We ran r²SCAN + SOC on holes in cesium lithium sulfate (CsLiSO4) (Pnma, #62) and found that its Seebeck coefficient at 300 K and a carrier concentration of 1e+18 cm⁻³ is 718 μV K⁻¹, its Seebeck coefficient at 300 K and a carrier concentration of 1e+19 cm⁻³ is 519 μV K⁻¹, its Seebeck coefficient at 300 K and a carrier concentration of 1e+20 cm⁻³ is 322 μV K⁻¹ and its Seebeck coefficient at 300 K and a carrier concentration of 1e+21 cm⁻³ is 137 μV K⁻¹. When electrons in BiTe2 (C2/m, #12) is calculated with HSE06 + SOC, the Seebeck coefficient at 300 K and a carrier concentration of 1e+18 cm⁻³ is -247 μV K⁻¹, the Seebeck coefficient at 300 K and a carrier concentration of 1e+19 cm⁻³ is -119 μV K⁻¹, the Seebeck coefficient at 300 K and a carrier concentration of 1e+20 cm⁻³ is -72 μV K⁻¹ and the Seebeck coefficient at 300 K and a carrier concentration of 1e+21 cm⁻³ is -24 μV K⁻¹. We ran r²SCAN + SOC on electrons in SiAsS (P-1, #2) and found that its Seebeck coefficient at 300 K and a carrier concentration of 1e+18 cm⁻³ is -532 μV K⁻¹, its Seebeck coefficient at 300 K and a carrier concentration of 1e+19 cm⁻³ is -335 μV K⁻¹, its Seebeck coefficient at 300 K and a carrier concentration of 1e+20 cm⁻³ is -152 μV K⁻¹ and its Seebeck coefficient at 300 K and a carrier concentration of 1e+21 cm⁻³ is -40 μV K⁻¹. When electrons in gallium monoxide (GaO) (P41212, #92) is calculated with r²SCAN + SOC, the Seebeck coefficient at 300 K and a carrier concentration of 1e+18 cm⁻³ is -596 μV K⁻¹, the Seebeck coefficient at 300 K and a carrier concentration of 1e+19 cm⁻³ is -399 μV K⁻¹, the Seebeck coefficient at 300 K and a carrier concentration of 1e+20 cm⁻³ is -213 μV K⁻¹ and the Seebeck coefficient at 300 K and a carrier concentration of 1e+21 cm⁻³ is -80 μV K⁻¹. When electrons in sodium cyanide phase III is calculated with HSE06 + SOC, the Seebeck coefficient at 300 K and a carrier concentration of 1e+18 cm⁻³ is -734 μV K⁻¹, the Seebeck coefficient at 300 K and a carrier concentration of 1e+19 cm⁻³ is -535 μV K⁻¹, the Seebeck coefficient at 300 K and a carrier concentration of 1e+20 cm⁻³ is -337 μV K⁻¹ and the Seebeck coefficient at 300 K and a carrier concentration of 1e+21 cm⁻³ is -144 μV K⁻¹. We ran r²SCAN + SOC on holes in Li2Sb (P-62c, #190) (remark: The undoped crystal's own electrons and holes change the coefficient by 10 μV/K or more up to 10²¹ per cm³ at 300 K, up to 10²¹ at 600 K and up to 10²¹ at 900 K, and the second set's often at heavier doping and lower temperature too. Those values, of which some even have their sign reversed, hang on the overlap, and on giving electrons and holes the same relaxation time. r2SCAN can close a real gap. HSE06 gives these bands no gap) and found that its Seebeck coefficient at 300 K and a carrier concentration of 1e+18 cm⁻³ is 9 μV K⁻¹, its Seebeck coefficient at 300 K and a carrier concentration of 1e+19 cm⁻³ is 9 μV K⁻¹, its Seebeck coefficient at 300 K and a carrier concentration of 1e+20 cm⁻³ is 11 μV K⁻¹ and its Seebeck coefficient at 300 K and a carrier concentration of 1e+21 cm⁻³ is -3 μV K⁻¹. When electrons in terbium bismuthide (TbBi) (Fm-3m, #225) is calculated with r²SCAN + SOC (remark: The undoped crystal's own electrons and holes change the coefficient by 10 μV/K or more up to 10²¹ per cm³ at 300 K, up to 10²¹ at 600 K and up to 10²¹ at 900 K, and the second set's often at heavier doping and lower temperature too. Those values hang on the overlap, and on giving electrons and holes the same relaxation time. r2SCAN can close a real gap. In the DFT code and without spin-orbit coupling, HSE06 gives these bands no gap), the Seebeck coefficient at 300 K and a carrier concentration of 1e+18 cm⁻³ is -7 μV K⁻¹, the Seebeck coefficient at 300 K and a carrier concentration of 1e+19 cm⁻³ is -7 μV K⁻¹, the Seebeck coefficient at 300 K and a carrier concentration of 1e+20 cm⁻³ is -7 μV K⁻¹ and the Seebeck coefficient at 300 K and a carrier concentration of 1e+21 cm⁻³ is -9 μV K⁻¹. When holes in tilasite (CaMg(AsO4)F) is calculated with HSE06 + SOC (remark: The holes are so heavy that they may hop rather than move in bands, which the calculation assumes), the Seebeck coefficient at 300 K and a carrier concentration of 1e+18 cm⁻³ is 722 μV K⁻¹, the Seebeck coefficient at 300 K and a carrier concentration of 1e+19 cm⁻³ is 525 μV K⁻¹, the Seebeck coefficient at 300 K and a carrier concentration of 1e+20 cm⁻³ is 332 μV K⁻¹ and the Seebeck coefficient at 300 K and a carrier concentration of 1e+21 cm⁻³ is 175 μV K⁻¹.